{"formula": "Pb2Sn2TeSe3", "sg": "Cm", "xc": "r²SCAN+rVV10", "atomic volume [Å^3/atom]": 29.3}
{"formula": "ReMnCr2Sc4C2Si4", "sg": "P1", "xc": "SevenNet-l3i5 (machine-learned potential)", "atomic volume [Å^3/atom]": 14.7}
{"formula": "MoWZrN2", "sg": "Cc", "xc": "r²SCAN", "a [Å]": 8.886, "cell parameter along the b axis [Å]": 5.250, "c-axis length [Å]": 5.994, "mass per unit volume [g/cm³]": 10.84, "average distance from each atom to its closest neighbor [Å]": 2.096, "angle between the a and c axes of the conventional cell [°]": 119.0}
{"formula": "MgSc2SnN4", "sg": "Pmm2", "xc": "B3PW91", "theoretical widest band gap in the vicinity of the Fermi level [eV]": 2.056, "theoretical gap between the highest occupied and lowest unoccupied levels [eV]": 2.056}
{"formula": "Ru2MgGe2", "sg": "I4/mmm", "case": "substitutional Mn impurity at the Ru site, sublattice concentration 1/10", "xc": "HSE06", "density of electronic states g(E) within roughly 0.4 eV on either side of the Fermi level [states/eV per atom]": 0.306, "DOS spin polarization near EF [%]": -3.31, "total magnetic moment per cell [μ_B]": 3.545, "largest on-site spin moment [μ_B]": 3.979}
{"formula": "NiFe2Se4", "sg": "C2/m", "case": "(001) surface, 10.4 Å film", "xc": "r²SCAN", "remark": "doubtful", "net spin moment [μ_B/atom]": 0.65}
{"formula": "RuMoGe", "case": "(11-20)-oriented slab, around 8 Å in thickness, indices relative to the ordered structure's axes", "xc": "PBEsol", "a [Å]": 2.790, "cell parameter along the b axis [Å]": 7.295, "average distance from each atom to its closest neighbor [Å]": 2.498, "thickness t measured between outermost atomic centres [Å]": 6.774}
{"formula": "Au2AgSn4", "sg": "R-3m", "case": "(10-11) surface, 7.8 Å film", "xc": "r²SCAN", "density of electronic states g(E) within roughly 0.2 eV on either side of the Fermi level [states/eV per atom]": 0.339}
{"formula": "Al6W3Ta2", "sg": "Amm2", "xc": "r²SCAN", "atomic volume [Å^3/atom]": 15.6}
{"formula": "Li6Ac2As3P", "sg": "Cm", "xc": "r²SCAN+D3(BJ)-ATM", "formation enthalpy [eV atom⁻¹]": -1.17}
{"formula": "thallium(I) oxide", "sg": "R-3m", "case": "isolated sheet, 1-layer-thick film", "xc": "LDA", "theoretical band-gap energy [eV]": 0.66}
{"formula": "Cd3ZnTe4", "sg": "I-42m", "case": "Ga substituting for Cd (site 1 of 2), 1 in 12", "xc": "r²SCAN", "a [Å]": 6.455, "c-axis length [Å]": 12.83, "mean distance between the dopant and its 4 nearest neighbours [Å]": 2.809, "relative change in volume per atom [%]": -0.064}